RbLi2Ga2(BO3)3 in P2/c by r2SCAN shifted to the HSE06 gap -> direct absorption edge (α = 1 μm⁻¹) 6.60 eV, computed absorption edge offset above E$_g$ 0.78 eV, direct absorption edge (α = 10 μm⁻¹) 7.67 eV, α at 589 nm (direct transitions only) 0.00 per μm, ideal solar cell efficiency for a 0.5 μm thick absorber with direct absorption only 0.0 %
Y$_2$CaK$_7$B$_{15}$O$_{30}$ in R32 by r2SCAN shifted to the HSE06 gap -> direct absorption edge (α = 1 μm⁻¹) 6.88 eV, computed absorption edge offset above E$_g$ 0.73 eV, direct absorption edge (α = 10 μm⁻¹) 8.00 eV, α at 589 nm (direct transitions only) 0.00 per μm, ideal solar cell efficiency for a 0.5 μm thick absorber with direct absorption only 0.0 %
ZnSeO$_3$·H$_2$O in P2$_1$/c by r2SCAN+rVV10 shifted to the HSE06 gap -> direct absorption edge (α = 1 μm⁻¹) 5.96 eV, computed absorption edge offset above E$_g$ 0.06 eV, direct absorption edge (α = 10 μm⁻¹) 6.16 eV, α at 589 nm (direct transitions only) 0.00 per μm, ideal solar cell efficiency for a 0.5 μm thick absorber with direct absorption only 0.0 %
Mo$_2$InBi$_3$O$_{12}$ in C2/c by r2SCAN shifted to the HSE06 gap -> direct absorption edge (α = 1 μm⁻¹) 3.99 eV, computed absorption edge offset above E$_g$ 0.04 eV, direct absorption edge (α = 10 μm⁻¹) 4.04 eV, α at 589 nm (direct transitions only) 0.00 per μm, ideal solar cell efficiency for a 0.5 μm thick absorber with direct absorption only 0.0 %
CaB$_5$O$_8$(OH)·H$_2$O in P2$_1$/c by r2SCAN+rVV10 shifted to the HSE06 gap -> direct absorption edge (α = 1 μm⁻¹) 8.07 eV, computed absorption edge offset above E$_g$ 0.74 eV, direct absorption edge (α = 10 μm⁻¹) 8.82 eV, α at 589 nm (direct transitions only) 0.00 per μm, ideal solar cell efficiency for a 0.5 μm thick absorber with direct absorption only 0.0 %
LiNiPO$_4$ (lithium nickel phosphate) in Pnma by r2SCAN+U shifted to the HSE06 gap -> direct absorption edge (α = 1 μm⁻¹) 5.66 eV, computed absorption edge offset above E$_g$ 0.14 eV, direct absorption edge (α = 10 μm⁻¹) 5.81 eV, α at 589 nm (direct transitions only) 0.00 per μm, ideal solar cell efficiency for a 0.5 μm thick absorber with direct absorption only 0.0 %